SevenNet-l3i5 (machine-learned potential) run on anti-B-sesquioxide-type Mg3N2 finished: formation enthalpy = -0.69 eV per atom [experimental value: Mg3N2 (cubic, Ia-3): formation enthalpy -461 kJ/mol, or -0.956 eV/atom]
hybrid DFT (HSE06) run on Ag5F4I [#87] finished: lattice parameter a = 8.098 Å, c-axis lattice parameter = 5.495 Å, volumetric mass density = 6.840 g cm⁻³, ⟨d_NN⟩ = 2.362 Å, d_min(I–first shell) = 2.747 Å, longest I–X distance (X = first-shell neighbor) = 2.815 Å